Crystal  Space group  System  Functional  Result
Zr2HfSiO8  Cmmm  -  optB88-vdW  conduction-band effective mass 0.80 m_e
Ta2NbN3  P-6, hexagonal  -1% (0001) biaxial strain  PBEsol  electronic density of states near the Fermi level (within about 0.2 eV) 0.103 states/eV per atom; E_strained − E_unstrained 5.121 meV/atom; mean in-plane stress σ∥ (positive = tensile) -7.129 GPa